formula	symmetry	case	theory	result
tetragonal Sc2Mg2CuAu2Zn(101)	#115	top layer a half-occupied layer of CuZn, then 2 Sc and, on the other side, top layer a half-occupied layer of CuZn, then 2 Mg	r2SCAN	mean specific surface energy 1.31 J/m^2; average isotropic surface stress (positive = tensile) 1.2 N/m
SrMgCoF6	P-31c	(10-12) surface, ending in 2 F over 2 F and MgCo, from the bulk band edges	r2SCAN+U	E_vac − E_CBM 2.61 eV